| Compound | Functional | Remark | Result |
|---|---|---|---|
| a single Pd adatom at a close-packed step of Ni(100) | RPBE | - | distance to the nearest Ni atom at the step's foot 2.55 angstrom; Bader charge at the step's foot -0.22 e; size of the Hirshfeld local spin moment at the step foot 0.24 μB |
| the reaction Mo(Cp)* + H* → Mo* + CpH* on Mo/N-terminated β-Mo2N(001) | RPBE//rev-vdW-DF2 | this method puts whole depositions too far uphill | ΔEr (each adsorbed species calculated separately) 1.37 eV |